1. amorphous In2O3, reaction In-O + NH3 → In-NH2 + H-O of one molecule with one In-O bond, at one 2.15 Å bond picked as typical, with the attacked In bonded to 5 O, and the leaving O to 4 In at angles of 99°, 102° and 107° to the bond: r2SCAN+rVV10 (remark: a learned potential made the glass; the attacked bond doesn't fully break) theoretical gap of the cell at Γ (at the transition state) 0.74 eV, theoretical gap of the cell at Γ (in the product) 1.07 eV
2. non-crystalline TiSi2O6, reaction Si-O + NH3 → Si-NH2 + H-O of one molecule with one Si-O bond, for a representative 1.6 Å bond between the Si under attack (bound to 4 O) and the leaving-group O (bound to 1 Si and 2 Ti, at 100° and 151° to the bond): r2SCAN+rVV10 (remark: a learned potential made the glass) theoretical gap of the cell at Γ (before the molecule comes) 3.71 eV, theoretical gap of the cell at Γ (with the molecule beside it, before it reacts) 3.51 eV
3. hydrogenated amorphous silicon-carbon alloy (a-SiC:H) with 42 at.% H (model composition Si40C44H60), reaction Si-Si + HBr → Si-Br + H-Si of one molecule with one Si-Si bond, single representative site, bond length 2.31 Å, nearest neighbors 1 H, 2 C and 1 Si for the attacked Si and 2 C and 2 Si for the leaving Si, whose other bonds lie at 103°, 113° and 114° to the breaking bond: r2SCAN+rVV10 (remark: the glass is a bond-switching model; the highest of 2 saddles) theoretical gap of the cell at Γ (at the transition state) 2.33 eV
4. non-crystalline GeO2, reaction Ge-O + HBr → Ge-Br + H-O of one molecule with one Ge-O bond, for cleavage of one 1.75 Å bond selected for a low transition-state energy, where the attacked Ge has 4 O neighbors and the departing O has 2 Ge neighbors, with an Ge–O–Ge angle of 127°: PBE0-D3(BJ) on r2SCAN+rVV10 geometries (remark: a learned potential made the glass) theoretical gap of the cell at Γ (before the molecule comes) 6.01 eV, theoretical gap of the cell at Γ (with the molecule beside it, before it reacts) 4.67 eV, theoretical gap of the cell at Γ (in the product) 5.33 eV